| compound | symmetry | system | functional | electron affinity (EA) [eV] |
|---|---|---|---|---|
| C16H26Cu2N4O12 | P-1 | (001) surface, ending in H over H, H, C, O, HO (out of H2O) and C2H, from the bulk band edges | r²SCAN+rVV10 | 4.20 |
| TiVO₄ | #12 | (001) facet, terminated by O over VO, from the bulk band edges | HSE | 5.50 |